ωB97X-D3(BJ) predicts that gaseous Li(allyl)⁺ (doublet, cation of: (allyl)lithium) has a shortest Li-C distance (center to ligand) of 2.223 Å and a longest Li-C distance (center to ligand) of 2.393 Å.
PBE0-D3(BJ) gives gaseous Li(iPrCp) a shortest Li-C distance (centre to ligand) of 2.078 Å, a longest Li-C distance (centre to ligand) of 2.098 Å, an intrinsic atomic orbital charge on the central Li of 0.93 e and a Bader charge on the central Li of 0.87 e.